We ran rVV10 on NbMo$_3$Se$_5$Te$_3$ (space group #156) and found that its theoretical energy band gap is 0.00 eV.
When Ag$_2$ZnSnS$_3$Te (space group #8) (+1.5% shear strain between [100] and [010]) is calculated with hybrid DFT (HSE06), the theoretical energy band gap is 0.96 eV.